Simulation summary

## monoclinic HfO2, bromine substituting for oxygen, ground-state configuration in each charge state
DD-r²SCAN results
remark: not checked against measurements
relaxation volume of the defect with charge 0: 8.5 Å³

## baddeleyite (ZrO2), carbon substituting for oxygen paired with the hydrogen interstitial, ground-state configuration in each charge state
DD-r²SCAN results
remark: not checked against measurements
ΔV_rel (q = -1, E_F = E_V): 8.8 Å³
charge-state -1 relaxation volume, Fermi level pinned to the conduction band edge: 8.5 Å³
dE_f/dε_∥ ((001) biaxial strain, tension positive, charge state -1, E_F = E_VBM): -123 meV/%
∂E_form/∂ε for [100] uniaxial loading with free lateral relaxation, tensile strain positive, charge -1, Fermi energy at the VBM: -80 meV/%